Simulation summary

According to r2SCAN meta-GGA, the recoil ejection of MoBr from the surface of initially clean Mo(110) surface with Br at a coverage of 3.6 × 10¹⁴ cm⁻² (kick along the outward normal to the group MoBr as a whole with ligands that it shared with its neighbours, which has 10 Mo-Mo and 2 Br-Mo bonds to the surface and whose Mo lies 2.07 Å below the highest atom, 0.84 nm² cell at 0 K) has a mean length of its Mo-Mo bonds to the surface (before the kick) of 2.88 Å, a mean length of its Br-Mo bonds to the surface (before the kick) of 2.73 Å, a Mo-Br bond length within the group (before the kick) of 2.66 Å, a total Bader charge of the group (before the kick) of -0.43 e, a Bader charge of the kicked Mo (before the kick) of 0.11 e and a mean Bader charge of the Mo bonded to it (before the kick) of 0.06 e.